At the HSE06@PBE level, the (11-20) facet of ordered Mg0.5Cd0.5Te [P3m1] (9.1 Å film) shows an ionization potential (IP) of 6.09 eV.
At the HSE03 level, a (100) film of Li2VAlO4 (about 10 Å thick (on the ordered crystal's own axes)) shows a net magnetic moment μ of 0.25 Bohr magnetons per atom.